| Compound | Symmetry | Case | Theory | Remark | Result |
|---|---|---|---|---|---|
| RuAl | Pm-3m | interstitial O next to a vacancy of Ru, in a hole beside the vacant site | RPBE + defect scattering theory | not checked against measurements | dρ_0/dc (c → 0) 10.8 μΩ cm per at.% |
| cubic zirconium trialuminide | Pm3̄m | carbon interstitial complexed with a vacancy on the zirconium sublattice | PBEsol + defect scattering theory | not checked against measurements | dρ_0/dc (c → 0) 18.2 μΩ cm per at.% |
| rhombohedral Al-Mo compound Al₅Mo | R3̄c | carbon interstitial complexed with a vacancy on the aluminum sublattice, vacancy on the 18e Al site, in a hole beside the vacant site | LAK + defect scattering theory | not checked against measurements | direction-averaged residual resistivity per atomic percent in the dilute limit 42.7 μΩ cm per at.% |
| tetragonal Al-Ca compound Al₄Ca | I4/mmm | rearranged configuration of C initially on the Ca site | RPBE + defect scattering theory | not checked against measurements; a host atom left its site as it relaxed; may depend on the cell's size | direction-averaged residual resistivity per atomic percent in the dilute limit 76.6 μΩ cm per at.% |
| trigonal Pt-Al compound Pt₂Al₃ | P3̄m1 | oxygen interstitial, having pushed one Pt off its site | LAK + defect scattering theory | not checked against measurements; less reliable, as a host atom has left its site; spin-orbit coupling would change it | direction-averaged residual resistivity per atomic percent in the dilute limit 36.0 μΩ cm per at.% |
| Ni2Al3 | P-3m1 | interstitial F, having pushed one Ni off its site | r2SCAN + defect scattering theory | not checked against measurements; less reliable, as a host atom has left its site | direction-averaged residual resistivity per atomic percent in the dilute limit 29.2 μΩ cm per at.%; dρ_0,a/dc (c → 0) 25.4 μΩ cm per at.%; out-of-plane (c-axis) residual resistivity per at.%, dilute limit 36.7 μΩ cm per at.% |
| PdSi | Pnma | rearranged defect that replaces one Si with N | PBEsol + defect scattering theory | not checked against measurements; less reliable, as a host atom has left its site; may depend on the cell's size | direction-averaged residual resistivity per atomic percent in the dilute limit 45.9 μΩ cm per at.% |
| orthorhombic zirconium disilicide | Cmcm | nitrogen interstitial complexed with a vacancy on the zirconium sublattice | r2SCAN + defect scattering theory | not checked against measurements | direction-averaged residual resistivity per atomic percent in the dilute limit 80.2 μΩ cm per at.%; dρ_0,a/dc (c → 0) 57.1 μΩ cm per at.%; dilute-limit defect resistivity per at.% for current along b 126 μΩ cm per at.%; out-of-plane (c-axis) residual resistivity per at.%, dilute limit 57.8 μΩ cm per at.% |
| orthorhombic Al-Ni compound Al₃Ni | Pnma | carbon interstitial complexed with a vacancy on the aluminum sublattice, vacancy on the 4c Al site | PBEsol + defect scattering theory | not checked against measurements | direction-averaged residual resistivity per atomic percent in the dilute limit 30.9 μΩ cm per at.% |
| Al3Li | Pm-3m | Cl at a vacancy of Al near Al on Li's site | LAK + defect scattering theory | not checked against measurements | dρ_0/dc (c → 0) 14.4 μΩ cm per at.% |
| NiSi | Pnma | Cl on Si's site near Si on Ni's site | PBEsol + defect scattering theory | not checked against measurements; another form has nearly the same energy | direction-averaged residual resistivity per atomic percent in the dilute limit 40.3 μΩ cm per at.% |
| trigonal Cu-Al compound Cu₂Al₃ | P3̄m1 | Cl at a vacancy of Cu near Cu on Al's site, replacing one 1a Al atom | LAK + defect scattering theory | not checked against measurements | direction-averaged residual resistivity per atomic percent in the dilute limit 35.4 μΩ cm per at.% |
| orthorhombic Ni-Al compound Ni₅Al₃ | Cmmm | nitrogen interstitial complexed with a vacancy on the nickel sublattice, vacancy on the 2a Ni site, with the a axis shorter than b | PBEsol + defect scattering theory | not checked against measurements | direction-averaged residual resistivity per atomic percent in the dilute limit 36.2 μΩ cm per at.% |
| NiAl | Pm-3m | rearranged defect that began as H on Al's site | RPBE + defect scattering theory | not checked against measurements; a host atom left its site as it relaxed; another form has nearly the same energy | dρ_0/dc (c → 0) 8.07 μΩ cm per at.% |
| cubic cobalt disilicide | Fm3̄m | titanium interstitial complexed with a vacancy on the cobalt sublattice, in a hole beside the vacant site | PBEsol + defect scattering theory | not checked against measurements; probably only metastable against splitting into two defects | dρ_0/dc (c → 0) 16.0 μΩ cm per at.% |
| tetragonal copper dialuminide | I4/mcm | S at a vacancy of Al near Al on Cu's site | PBEsol + defect scattering theory | not checked against measurements | direction-averaged residual resistivity per atomic percent in the dilute limit 12.2 μΩ cm per at.% |